Simulation summary

crystal, system, method, remark, result
β-Si3N4(0001) covered with NH2 (6.0 nm⁻²) and NH (6.0 nm⁻²), "band of the N-H stretch of hydrogen-bonded NH2 bonded to Hf and Si (the higher in wavenumber of 2 such; one mode per cell) at the reacting site after the step N-HfCl(NH2)2* + NH3 → N-Hf(NH2)3* + HCl (earlier: HfCl4 binds at N-H and loses Cl as HCl, then NH3 replaces the grafted group's Cl with NH2, releasing HCl (twice)), 1.5 nm² supercell", GGA-PBEsol, the product may have lower forms, bond length averaged over the stretching bonds 1.042 Å
α-cristobalite SiO2(101) surface with 4.9 single silanol groups per nm², "band of the Si-O stretch of OH bonded to Hf and Si (mixed with the C-C stretch of CH3 bonded to C; one mode per cell) at the reacting site after the step O-H* + Hf(OiPr)4 → O-Hf(OiPr)3* + iPrOH, 1.6 nm² supercell", GGA-PBEsol, another conformer than in r2SCAN+rVV10; the product may have lower forms, bond length averaged over the stretching bonds 1.665 Å
amorphous InGaZnO4 surface model (OH coverage = 6.9 nm⁻²), "band of the O-H stretch of weakly hydrogen-bonded OH bonded to two Zn (one mode per cell) at the reacting site after the step O-H* + HfCl4 → O-HfCl3* + HCl, 1.2 nm² supercell", r2SCAN+rVV10, "one small patch, and a learned potential made the glass; the product may have lower forms", bond length averaged over the stretching bonds 0.966 Å; Cartesian interatomic force constant along the bond 47.6 eV/Å²; length of the H···Cl hydrogen bond 2.45 Å
otherwise hydrogen-terminated Si(110) surface, "band of the symmetric Ge-H stretch of GeH3 bonded to Ge (mixed with the symmetric Ge-H stretch of GeH3 bonded to Si; one mode per cell) at the reacting site after the step Ge2H6(g) → GeH3* + GeH3* (at two bonded surface atoms (bare Si and bare Ge)), 1.3 nm² supercell", rev-vdW-DF2, the product may have lower forms, bond length averaged over the stretching bonds 1.544 Å